Calculated properties

Crystal  Symmetry  System  Functional  Remark  Result
Ti7Mn2  No. 12  (0 0 1) surface, film thickness 17.9 Å  DFT (r2SCAN)  -  workfunction 3.6 eV
ordered PbS0.25Se0.25Te0.5  No. 166  neutral Te-on-Pb antisite (next to 3 Se and 3 Te), supercell of 32 atoms  DFT (r2SCAN)  -  average outward displacement of the defect's nearest neighbors 0.099 Å; largest host-atom relaxation distance 0.768 Å
CsHF  No. 12  neutral Cs vacancy defect, supercell of 24 atoms  PBE0  -  calculated largest energy gap near the Fermi level 3.434 eV; calculated HOMO-LUMO energy gap ΔE_HL 3.061 eV; total spin moment m_s of the cell 1 μB; maximum spin magnetic moment on a single atom 0.088 μB
Sc4IrCu2Zn  No. 166  neutral Sc vacancy defect (14-fold site), 32-atom cell, chemical potentials of the pure elements  r2SCAN+SOC  doubtful: it includes the strain energy of another functional's geometry  E_f 3.0 eV
hexagonal GST-147  -  -  DFT (LDA)  -  calculated HOMO-LUMO energy gap ΔE_HL 0.000 eV
ZrTiSe4  P2/m  Gd substituting for Ti, 1 in 4  HSE06+D3(BJ)  -  total spin moment m_s of the cell 6.92 μB; maximum spin magnetic moment on a single atom 7.007 μB
Cs3PtO4  No. 139  (1 0 0) surface, film thickness 6.7 Å  DFT-PBEsol  -  DOS within ~0.2 eV of E_F 1.367 states/eV per atom
Fe2Ge  -  (10-10) film, about 11 Å thick, with Pt for the outermost Fe  DFT (r2SCAN)  -  total magnetic moment per atom 1.4 Bohr magnetons per atom
Cu2ZnSiSe4 (copper zinc silicon selenide)  No. 121  -  DFT (r2SCAN)  -  a 5.522 Å; c-axis length 11.09 Å
perovskite NaOsO3  -  (0 0 1) surface, film thickness 10.6 Å  vdW-DF  doubtful: it includes the strain energy of another functional's geometry  surface formation energy 1.1 J m-2
PdFeOTe  No. 129  -  hybrid DFT (HSE06)  -  total magnetic moment per atom 1.1 Bohr magnetons per atom
Nb2Cr3Fe  R-3m  Ta substituting for Nb, 1 in 8  MACE-MPA-0 (machine-learned potential)  -  substitutional energy -0.2 eV